## Cl⁺ fragment ion production via e⁻ + SbFCl → SbF + Cl⁺ + 2e⁻ in the gas phase
CCSD(T)//ωB97X-D3(BJ) results
remark: not checked against measurements
thermodynamic threshold (T = 0 K): 16.16 eV

## gas-phase dissociative ionization e⁻ + ZrMeCl3 → ZrCl3⁺ + CH3 + 2 e⁻
B2GP-PLYP-D3(BJ)//ωB97X-D3(BJ) results
remark: not checked against measurements
thermodynamic threshold (T = 0 K): 10.82 eV

## the gas-phase ion-pair formation e⁻ + Ga(allyl)Me → Ga(allyl)⁺ + CH3⁻ + e⁻
CCSD(T)//ωB97X-D3(BJ) results
remark: not checked against measurements
thermodynamic threshold (T = 0 K): 8.48 eV

## electron-induced dipolar dissociation of gaseous SnHF2 into F⁻ and SnHF⁺
r2SCAN-D4//ωB97X-D3(BJ) results
remark: not checked against measurements
thermodynamic threshold (T = 0 K): 9.64 eV

## the gas-phase ion-pair formation e⁻ + TiCpMe3 → TiCpMe2⁺ + CH3⁻ + e⁻
B2GP-PLYP-D3(BJ)//ωB97X-D3(BJ) results
remark: not checked against measurements
thermodynamic threshold (T = 0 K): 9.02 eV

## gas-phase dissociative ionization e⁻ + Zn(NEt2) → Zn + NEt2⁺ (rearranged) + 2 e⁻
CCSD(T)//ωB97X-D3(BJ) results
remark: not checked against measurements
thermodynamic threshold (T = 0 K): 5.76 eV

## gas-phase dissociative electron attachment e⁻ + ZnHEt → ZnH + C2H5⁻
r2SCAN-D4//ωB97X-D3(BJ) results
remark: not checked against measurements
thermodynamic threshold (T = 0 K): 3.05 eV

## gas-phase formation of the bare Ir⁺ ion via e⁻ + Ir(C2H4) → Ir⁺ + C2H4 + 2e⁻
PBE0-D3(BJ)//ωB97X-D3(BJ) results
remark: not checked against measurements; a ground state's spin is unsure
thermodynamic threshold (T = 0 K): 10.90 eV

## electron-induced dipolar dissociation of gaseous SiH2ClBr into Br⁻ and SiH2Cl⁺
B2GP-PLYP-D3(BJ)//ωB97X-D3(BJ) results
remark: not checked against measurements
thermodynamic threshold (T = 0 K): 8.51 eV

## electron-induced dipolar dissociation of gaseous ZrCl3Br into Br⁻ and ZrCl3⁺
ωB97M-V//ωB97X-D3(BJ) results
remark: not checked against measurements
thermodynamic threshold (T = 0 K): 8.75 eV

## the gas-phase dissociative electron attachment e⁻ + GeCl(OH) → GeCl + OH⁻
ωB97M-V//ωB97X-D3(BJ) results
remark: not checked against measurements
thermodynamic threshold (T = 0 K): 2.73 eV

## O⁺ fragment ion production via e⁻ + CuO2 → CuO + O⁺ + 2e⁻ in the gas phase
B2GP-PLYP-D3(BJ)//ωB97X-D3(BJ) results
remark: not checked against measurements; the double hybrid and the other functionals disagree; a ground state's spin is unsure
thermodynamic threshold (T = 0 K): 15.34 eV

## electron-induced dipolar dissociation of gaseous GeF2I2 into F⁻ and GeFI2⁺
r2SCAN-D4//ωB97X-D3(BJ) results
remark: not checked against measurements
thermodynamic threshold (T = 0 K): 9.72 eV

## gas-phase dissociative electron attachment e⁻ + PH2(SiMe3) → PH2 + SiMe3⁻
B2GP-PLYP-D3(BJ)//ωB97X-D3(BJ) results
remark: not checked against measurements
thermodynamic threshold (T = 0 K): 2.39 eV

## gas-phase dissociative electron attachment e⁻ + W(vinyl)Cl5 → W(vinyl)Cl4 + Cl⁻
r2SCAN-D4//ωB97X-D3(BJ) results
remark: not checked against measurements
thermodynamic threshold (T = 0 K): -1.40 eV

## dissociative attachment process e + ClOF → O + ClF⁻ in the gas phase
CCSD(T)//ωB97X-D3(BJ) results
remark: not checked against measurements
thermodynamic threshold (T = 0 K): -0.62 eV

## gas-phase ion-pair process e⁻ + C2F5Cl → CF2Cl⁺ + CF3⁻ + e⁻, parent molecule: chloropentafluoroethane
r2SCAN-D4//ωB97X-D3(BJ) results
remark: not checked against measurements
thermodynamic threshold (T = 0 K): 10.65 eV

## gas-phase dissociative electron attachment e⁻ + MgCl(OSiMe3) → MgCl + OSiMe3⁻
r2SCAN-D4//ωB97X-D3(BJ) results
remark: not checked against measurements
thermodynamic threshold (T = 0 K): 1.91 eV

## electron-attachment-induced cleavage of vapor-phase SnF2Cl into neutral SnF2 and the atomic chlorine anion
ωB97M-V//ωB97X-D3(BJ) results
remark: not checked against measurements
thermodynamic threshold (T = 0 K): -2.03 eV

## the gas-phase dissociative electron attachment e⁻ + SnBr2 → SnBr⁻ + Br
PBE0-D3(BJ)//ωB97X-D3(BJ) results
remark: not checked against measurements
thermodynamic threshold (T = 0 K): 1.93 eV

## gas-phase ion-pair formation e⁻ + Rh(acac)3 → Rh(acac)2⁺ + acac⁻ + e⁻, acac: acetylacetonato
B2GP-PLYP-D3(BJ)//ωB97X-D3(BJ) results
remark: not checked against measurements; a ground state's spin is unsure
thermodynamic threshold (T = 0 K): 7.66 eV

## the gas-phase dissociative electron attachment e⁻ + WCl5(NCO) → WCl5⁻ + NCO
r2SCAN-D4//ωB97X-D3(BJ) results
remark: not checked against measurements
thermodynamic threshold (T = 0 K): -0.22 eV

## C2H3⁻ formation by dissociative electron capture in gaseous TeH(vinyl) with loss of neutral TeH
ωB97M-V//ωB97X-D3(BJ) results
remark: not checked against measurements
thermodynamic threshold (T = 0 K): 1.85 eV

## gas-phase dissociative electron attachment e⁻ + Pt(MeCp) → Pt⁻ + MeCp
B2GP-PLYP-D3(BJ)//ωB97X-D3(BJ) results
remark: not checked against measurements
thermodynamic threshold (T = 0 K): 0.81 eV

## the gas-phase dissociative ionization e⁻ + HfCl(NMe2)3 → Hf(NMe2)3 + Cl⁺ + 2 e⁻
ωB97M-V//ωB97X-D3(BJ) results
remark: not checked against measurements
thermodynamic threshold (T = 0 K): 18.72 eV

## gas-phase Br⁺ formation via e⁻ + IBr → I + Br⁺ + 2e⁻
ωB97M-V//ωB97X-D3(BJ) results
remark: not checked against measurements
thermodynamic threshold (T = 0 K): 13.31 eV

## electron-attachment-induced cleavage of vapor-phase GeFBr into neutral GeBr and the atomic fluorine anion
B2GP-PLYP-D3(BJ)//ωB97X-D3(BJ) results
remark: not checked against measurements
thermodynamic threshold (T = 0 K): 2.00 eV

## gas-phase EI fragmentation IrClBr2 + e⁻ → [IrBr2]⁺ + Cl + 2e⁻
ωB97M-V//ωB97X-D3(BJ) results
remark: not checked against measurements; a ground state's spin is unsure
thermodynamic threshold (T = 0 K): 12.17 eV

## the gas-phase dissociative electron attachment e⁻ + NbEtF4 → NbF4 + C2H5⁻
ωB97M-V//ωB97X-D3(BJ) results
remark: not checked against measurements
thermodynamic threshold (T = 0 K): 2.41 eV

## gas-phase dissociative ionization e⁻ + Ru(acac)2(CO)2 → Ru(acac)2(CO)⁺ + CO + 2 e⁻, acac: acetylacetonato
PBE0-D3(BJ)//ωB97X-D3(BJ) results
remark: not checked against measurements
thermodynamic threshold (T = 0 K): 8.55 eV

## gas-phase dissociative ionization e⁻ + Ti(NMe2)(OH) → Ti(OH)⁺ + NMe2 + 2 e⁻
B2GP-PLYP-D3(BJ)//ωB97X-D3(BJ) results
remark: not checked against measurements
thermodynamic threshold (T = 0 K): 10.13 eV

## the gas-phase dissociative electron attachment e⁻ + ReBr5 → ReBr4⁻ + Br
ωB97M-V//ωB97X-D3(BJ) results
remark: not checked against measurements; far from the other functionals
thermodynamic threshold (T = 0 K): -1.84 eV